First-principles data

PBEsol ΔSCF on HSE06 geometries predicts that an O atom (bonded to 1 Zn at 1.97 Å and 2 Hf at 2.00 to 2.18 Å; 3.5 Å from the defect's centre; 1.2 Å into the amorphous HfO2 from the interface) at an O vacancy (charge 0; 2.0 Å into the amorphous InGaZn4O7 from the interface) in a stack of amorphous HfO$_2$ film on amorphous InGaZn$_4$O$_7$ (remark: atoms' shifts narrowly missed their lab check; one small model of the interface; includes a wider rearrangement of the stack; atoms move off their sites) has a core-level O 1s binding-energy shift (relative to the same atom without the defect) of 0.77 eV, an initial-state part of the O 1s shift (relative to the same atom without the defect) of 0.91 eV and a final-state (screening) part of the O 1s shift (relative to the same atom without the defect) of -0.14 eV. optB88-vdW on rev-vdW-DF2 geometries gives an ordered monolayer of the phosphonic acid C18H39O3P (R-PO(OH)2 → RPO3H* + ½ H2, R = octadecyl) on bare (111)-oriented nickel surface (3.21 molecules per nm², 1 per cell) (remark: this kind of calculation missed its lab check; such changes were mostly too negative; noisy by about 0.05 eV) a change in work function on coating of -0.93 eV. r2SCAN on r2SCAN+rVV10 geometries gives the reaction Al-O + NH3 → Al-NH2 + H-O of one molecule with one Al-O bond in vitreous Al$_2$SiO$_5$ (at one 1.8 Å bond picked as typical, with the attacked Al bonded to 4 O, and the leaving O to 3 Al at angles of 123° and 127° to the bond) (remark: barely checked against measurements; a learned potential made the glass; other bonds change too; probably about 0.2 eV too low, to judge by coupled cluster on molecules; the search is unsure in glasses with a metal; includes the molecule's move from another atom, where it may react more easily; the attacked bond doesn't fully break) an activation barrier (from the molecule's lowest state beside the bond) of 0.88 eV. PBEsol ΔSCF on r2SCAN+rVV10 geometries predicts that an N atom (in C8H21N2Si; bonded to 2 C and Si; one of 2 alike) of reacted SiH2(NEt2)2 (split into C8H21N2Si (on O) and H (on Mo)) on 0.5 ML O(3-fold hollow)/Mo(110)-(2×1) (coverage 0.55 per nm²) (remark: not checked against measurements; other products may be lower) has a core-level N 1s binding-energy shift (relative to N bonded to 2 C and Si in gaseous SiH2(NEt2)2, after adding the adsorbate-free surface's work function) of -0.32 eV.